We ran rev-vdW-DF2 on Lu2OBrCl5 [Cm] and found that its density is 4.29 g/cm³ and its energy above competing phases is 76 meV/atom. When Bi3O2S3 [I4/mmm] is calculated with r2SCAN+rVV10, the density is 7.63 g/cm³, the energy above competing phases is 31 meV/atom and the cohesive energy is 3.66 eV/atom.